First-principles data

Formula, Symmetry, Method, Result
Sr₂LaCu₃O₆, "P4/mmm, No. 123", r2SCAN, nearest neighbours (Cu–O) 1.79 Å; nearest neighbours (La–O) 2.51 Å; nearest neighbours (Sr–O) 2.74 Å
Nb₁₄VRu, "P4/mmm, No. 123", r2SCAN, nearest neighbours (Nb–Ru) 2.80 Å; nearest neighbours (Nb–Nb) 2.81 Å; nearest neighbours (Nb–V) 2.82 Å
La₃Pt₂Cu₂Ge₄, "Immm, No. 71", r2SCAN, nearest neighbours (Cu–Ge) 2.40 Å; nearest neighbours (Pt–Ge) 2.55 Å; nearest neighbours (La–Cu) 3.21 Å; nearest neighbours (La–Ge) 3.24 Å
RaZn₂O₃, "I4/mmm, No. 139", r2SCAN, nearest neighbours (Zn–O) 1.98 Å; nearest neighbours (Ra–O) 2.82 Å
C₁₇H₁₀ClN₃O₂, "P1̄, No. 2", r²SCAN+rVV10, nearest neighbours (C–H) 1.08 Å; nearest neighbours (C–O) 1.21 Å; nearest neighbours (N–N) 1.30 Å; nearest neighbours (C–C) 1.36 Å; nearest neighbours (C–N) 1.36 Å; nearest neighbours (C–Cl) 1.74 Å
KErP₂S₇, "P2₁/c, No. 14", r2SCAN, nearest neighbours (P–S) 2.00 Å; nearest neighbours (Er–S) 2.74 Å; nearest neighbours (K–S) 3.27 Å
WPt2Ag, P4/mmm, r2SCAN, nearest neighbours (W–Pt) 2.72 Å; nearest neighbours (Ag–Ag) 2.81 Å
Li₃Mg₂UO₆, "C2/m, No. 12", r²SCAN+U, nearest neighbours (Li–O) 2.06 Å; nearest neighbours (Mg–O) 2.10 Å; nearest neighbours (U–O) 2.11 Å
Cs₂NbCl₄F₂, "I4/mmm, No. 139", r²SCAN+rVV10, nearest neighbours (Nb–F) 1.91 Å; nearest neighbours (Nb–Cl) 2.46 Å; nearest neighbours (Cs–Cl) 3.53 Å
Sc₂HfZrP₄, "P2/m, No. 10", r2SCAN, nearest neighbours (Hf–P) 2.63 Å; nearest neighbours (Sc–P) 2.63 Å; nearest neighbours (Zr–P) 2.65 Å
ZrVCo₂, "Pnma, No. 62", r2SCAN, nearest neighbours (V–Co) 2.25 Å; nearest neighbours (Zr–Co) 2.57 Å
KLiSeO₃·2H₂O, "P1, No. 1", r2SCAN, nearest neighbours (H–O) 0.99 Å; nearest neighbours (Se–O) 1.69 Å; nearest neighbours (Li–O) 1.91 Å; nearest neighbours (K–O) 2.76 Å
GdScV₂O₈, "I4̄m2, No. 119", r2SCAN, nearest neighbours (V–O) 1.70 Å; nearest neighbours (Sc–O) 2.22 Å; nearest neighbours (Gd–O) 2.28 Å
(NH4)2Cu3(PO3F)4, P21/c, r²SCAN+rVV10, nearest neighbours (N–H) 1.02 Å; nearest neighbours (P–O) 1.49 Å; nearest neighbours (P–F) 1.56 Å; nearest neighbours (Cu–O) 1.88 Å
SrAgSn₂, "Cmcm, No. 63", r2SCAN, nearest neighbours (Ag–Sn) 2.94 Å; nearest neighbours (Sr–Sn) 3.33 Å
ZrTi₂Ni₉, "R3m, No. 160", r2SCAN, nearest neighbours (Ni–Ni) 2.44 Å; nearest neighbours (Ti–Ni) 2.54 Å; nearest neighbours (Zr–Ni) 2.56 Å